Computed values

According to rev-vdW-DF2, CH3CH(CH2)NCHCNC adsorbed on Ni-terminated δ-Ni2Si(100) (axes b < a < c) has a shortest C-Ni distance (adsorbate C, surface Ni) of 1.91 Å, a shortest N-Si distance (adsorbate N, surface Si) of 1.88 Å, a maximum C–N bond distance in the adsorbate of 1.47 Å and a longest C-C bond length in the adsorbate of 1.53 Å.

According to LDA, an antiparallel bilayer of WS2 on MoS2 in AbA CbC stacking (sites lettered from the bottom, anions in capitals, strained to a common lattice, in an applied vertical field D/ε0, positive upward, atoms held fixed) (remark: not checked against measurements) has a theoretical bandgap at an external field of -2 V/nm of 1.365 eV, a theoretical bandgap at an external field of -1 V/nm of 1.356 eV, a theoretical bandgap at an external field of -0.4 V/nm of 1.341 eV, a theoretical bandgap at an external field of 0 V/nm of 1.320 eV, a theoretical bandgap at an external field of 0.4 V/nm of 1.298 eV and a theoretical bandgap at an external field of 1 V/nm of 1.264 eV.

According to r²SCAN + Boltzmann transport with a constant mean free path, V2GaC MAX phase (crystal structure from r2SCAN) (remark: not checked against measurements) has a [ρ(B) − ρ(0)]/ρ(0) (orbital, B ⊥ J, mean of three axes, Bλ = 100 T nm) of 0.95 %, a [ρ(B) − ρ(0)]/ρ(0) (orbital, B ⊥ J, mean of three axes, Bλ = 1000 T nm) of 24 %, a longitudinal orbital MR (three-axis average, field × mean free path = 100 T nm) of 0.46 % and a longitudinal orbital MR (three-axis average, field × mean free path = 1000 T nm) of 12 %.

According to r²SCAN+rVV10, AlMe2Cl adsorbed on bare monoclinic ZrO2(001) (coverage 0.93 per nm², reacted: split into AlC2H6 (on O) and Cl (on Zr), 1 Al-Cl bond opened) (remark: not checked against measurements; counts from the monomer, though the vapour can be largely dimers; the surface is metastable, as it has a lower form; other products may be lower) has a ΔE_ads, reactive, from the gas phase (exothermic < 0) of -4.03 eV.

According to HSE06 on r²SCAN geometries, an O atom (bonded to 3 Ga; 2.89 Å from the defect) at an O vacancy (charge 0; the missing O was bonded to 3 Ga; nearest metals Ga at 1.5 Å, Ga at 1.6 Å, Ga at 2.5 Å, Ga at 3.3 Å and Ga at 3.3 Å) in amorphous Ga2O3 (remark: such values missed their lab check; a learned potential made the glass) has a ¹⁷O C_Q of 5.26 MHz.

At the ωB97X-D3(BJ) level, gaseous In(SiH2Cl)Cl2 shows a μ_tot of 3.25 D.

At the rev-vdW-DF2//r²SCAN+rVV10 level, NH2 on amorphous HfO2 with 6.7 OH/nm² (coverage 0.84 per nm², reacted: NH3 (with H from the surface, on Hf)) (remark: not checked against measurements; one small patch, and a learned potential made the glass; other products may be lower) shows a ΔE_ads, reactive, from the gas phase (exothermic < 0) of -1.25 eV.

At the HSE06 on r²SCAN geometries level, SiGe (F-43m) with Ga on 3.7% of the Ge sites (8.7×10²⁰ cm⁻³) (ordered alloy, periodic array of neutral dopants, at the undoped r2SCAN lattice, no spin-orbit coupling) (remark: not checked against measurements) shows a band velocity at EF normalised to the undoped value after correction for band folding by the dopant array of 1.01, a spectral weight of the unfolded band at the Fermi surface of 94 %, a gallium admixture in the band at the Fermi energy of 5.1 % and a host band weight on the substitution site before doping (at the Fermi surface) of 2.2 %.